Simulation summary

Hg3Cs2I8 [Cm] by r2SCAN+rVV10 => net spin moment 0.00 μB/atom
In3Cu2Y3 [P-62m] by r2SCAN+rVV10 => net spin moment 0.00 μB/atom
GaY3Li [Cmcm] by r2SCAN meta-GGA => net spin moment 0.00 μB/atom
Sc6N5 [C2/m] by r2SCAN meta-GGA => net spin moment 0.00 μB/atom
Nb5Si2As [I4/mcm] by r2SCAN meta-GGA => net spin moment 0.00 μB/atom
TiTe5 [Cmcm] by vdW-DF-cx => net spin moment 0.00 μB/atom
Si(CN2)2 [Pn-3m] by r2SCAN meta-GGA => net spin moment 0.00 μB/atom
Zr2HfN [Cmc21] by r2SCAN meta-GGA => net spin moment 0.00 μB/atom
TaAcO4 [Cmc21] by r2SCAN+rVV10 => net spin moment 0.00 μB/atom
ScBiSe3 [P21/m] by r2SCAN+rVV10 => net spin moment 0.00 μB/atom
V2F7 [Imma] by r2SCAN meta-GGA => net spin moment 0.22 μB/atom
AlHf [P4/mmm] by r2SCAN meta-GGA => net spin moment 0.00 μB/atom
kesterite-type ZnAg2GeS4 by HSEsol => net spin moment 0.00 μB/atom
Cs2Zn3SnP4 [Cm] by r2SCAN+rVV10 => net spin moment 0.00 μB/atom
AlZnON [Pmn21] by r2SCAN meta-GGA => net spin moment 0.00 μB/atom
chalcostibite CuSbS2 by r2SCAN+rVV10 => net spin moment 0.00 μB/atom